formula; space group; system; method; atomic volume [Å³/atom]
CrSrHO2; P4/mmm, tetragonal; -; r2SCAN; 11.0
BaYbTe4; P4/nbm; -; PBE; 34.6
Tl4TiS4; Cc; -; PBE; 31.8
WSe3Br6; P-3; -; r²SCAN+rVV10; 32.0
GdPaPt2 intermetallic; P2_1/m, monoclinic; -; r2SCAN; 22.5
GdAu2Al intermetallic; Fm-3m, cubic; -; r2SCAN; 20.0
rubidium bismuth oxide (RbBiO2); C2/c, monoclinic; -; r²SCAN+U; 21.4
Al2NiMgYLi; Cmcm, orthorhombic; -; PBE; 19.2
thallium titanium tungsten oxide (Tl2TiWO6); R3m, rhombohedral; -; HSE06; 13.6
iron beryllium boride (FeBeB); P-62m, hexagonal; -; r2SCAN; 7.6
Tm4Rh7Sn6 intermetallic; Im-3m, cubic; -; PBE; 19.6
LuMg2Rh4Bi intermetallic; R-3m, rhombohedral; -; r2SCAN; 16.7
Y3Pt2CuAl3 intermetallic; P-62m, hexagonal; non-spin-polarized; r2SCAN; 19.4
potassium gadolinium aluminum telluride (K2GdAlTe4); I-42m, tetragonal; -; r2SCAN; 35.0
rubidium magnesium nickel bromide (Rb2MgNiBr6); P-3m1, trigonal; -; r²SCAN+rVV10; 28.7
kiddcreekite (WSnCu6S8); -; -; r2SCAN; 21.0